First-principles data

a free-standing (101) film of 8 cation layers cut from polar orthorhombic (Pca21) ZrO2, polar axis c, at +1.5% biaxial strain, with 1 × (OH⁻ added on the positive face and H⁺ added on the negative face) per 38 Å² cell by r2SCAN+rVV10 (remark: not checked against measurements) -> avg. cation Bader charge, cation layer no. 1 from positive polar face 2.64 e, avg. cation Bader charge, cation layer no. 2 from positive polar face 2.65 e, avg. cation Bader charge, cation layer no. 3 from positive polar face 2.68 e, avg. cation Bader charge, cation layer no. 4 from positive polar face 2.68 e, avg. cation Bader charge, cation layer no. 5 from positive polar face 2.68 e, avg. cation Bader charge, cation layer no. 6 from positive polar face 2.68 e
Pca2_1 HfO2 (111) slab in vacuum (5 cation layers), polarization axis c, +3% applied biaxial strain, adsorbate-free by r2SCAN+rVV10 (remark: not checked against measurements) -> avg. cation Bader charge, cation layer no. 1 from positive polar face 2.63 e, avg. cation Bader charge, cation layer no. 2 from positive polar face 2.66 e, avg. cation Bader charge, cation layer no. 3 from positive polar face 2.67 e, avg. cation Bader charge, cation layer no. 4 from positive polar face 2.67 e, avg. cation Bader charge, cation layer no. 5 from positive polar face 2.64 e